SevenNet-l3i5+D3(BJ) (machine-learned potential) predicts that a neutral O vacancy (V_O) (site 2 of 4) in ordered Sn0.75Ge0.25O2 (#10) (pure-element reservoirs, 24-atom supercell) has an E_f of 4.14 eV. DFT-PBEsol gives a Se atom occupying a Cl lattice site (Se_Cl) in Cs2ReCl6 (cesium hexachlororhenate) (#225) (site fraction 1/24) a substitutional energy of 1.84 eV. HSE06@PBE predicts that the (0001) surface of corundum-type In2O3 (R-3c) (7.4 Å film) has a calculated direct band gap of 2.908 eV. Measurements on bulk In2O3 (cubic, Ia-3) find a band gap of 2.8 eV. MACE-MPA-0 (machine-learned potential) gives ZrCoNiSi2 (I-4m2) a cell volume per atom of 13.6 Å3/atom. DFT-r2SCAN predicts that Ti2NbHfO8 (#89) has a net magnetization of 0.09 Bohr magnetons per atom. DFT (LDA) gives the (001) surface of rock-salt PbSe (Fm-3m) (12.5 Å film) a valence band maximum below the vacuum level of 4.60 eV. DFT-r2SCAN gives VLiO2(11-20) surface (#166) (thickness t = 8.3 Å) (remark: doubtful: it includes the strain energy of another functional's geometry) a surface energy γ of 1.15 J m⁻². DFT (LDA) gives Ti2CO(11-20) surface (#166) (thickness t = 6.0 Å) a WF of 3.62 eV.